Calculated properties

Formula & Space group & Case & Method & Result \\
\hline
Rh2Pb3 & R-3c & (01-12) surface & r²SCAN & workfunction 3.98 eV \\
BeZnSi₂P₄ & I4̄2m & - & r²SCAN & volume per atom 17.7 Å^3/atom \\
AlCrCl₆ & C2 & - & r²SCAN & ΔH_f -1.66 eV atom⁻¹ \\
(103)-oriented ReRh₂Pt₂ surface & I4/mmm & - & r²SCAN & workfunction 5.03 eV \\
V₆O₁₃ & P1̄ & - & HSE06 & magnetization M 0.00 μB/atom \\
marcasite-type FeP₂ & - & - & r²SCAN & G-modulus 170 GPa; Young's modulus of elasticity 392 GPa \\
Mn₃Ga₂Al₂ & I4/mmm & - & r²SCAN & site magnetic moment (max.) 3.23 Bohr magnetons; magnetization 0.40 T; spin polarization ratio at the Fermi energy (absolute value) 13 %; ferromagnetic stabilization energy relative to the lowest competing magnetic order -35 meV per magnetic atom \\
PdBe5 & F-43m & - & r²SCAN & volume per atom 8.9 Å^3/atom \\
Sr₂Ga₂O₅ & Pbca & - & r²SCAN & magnetization M 0.00 μB/atom \\
Li₂CdSiS₄ & Pmn2₁ & - & r²SCAN & K_0 44 GPa \\
Co₃Pt₂ & Fdd2 & - & r²SCAN & volume per atom 13.0 Å^3/atom \\
NiSe & R3m & - & r²SCAN+rVV10 & G-modulus 55 GPa; Young's modulus of elasticity 132 GPa \\